In2Pd2AgAu (#156), (0001) in-plane biaxial strain of +2%; PET-OMat-S (machine-learned potential); atomic volume: 18.5 Å3/atom
Au3YO6 (#12); PBEsol; polycrystalline transverse sound velocity: 1.844 km s⁻¹; θD from the mean sound velocity: 257.1 K
Al2K2S3Te (#5); r2SCAN; average electron effective mass: 0.32 mₑ
NaRbCsAs (#186), at 1 GPa; HSE06; atomic volume: 36.2 Å3/atom
TaZrSTe3 (#156); SCAN+rVV10; atomic volume: 26.5 Å3/atom
InCuIrTa (#216); HSE06; theoretical min. direct gap: 1.662 eV
CS2 (Pbcn), at 1.5 GPa; EV93; theoretical min. direct gap: 2.887 eV
TiCo6Si4 (#187); PBEsol; density: 6.843 g/cm³; average nearest-neighbor distance: 2.271 Å; cell length a: 6.451 Å; cell parameter along the c axis: 3.460 Å; mean distance between the titanium site and the 12 closest atoms: 2.803 Å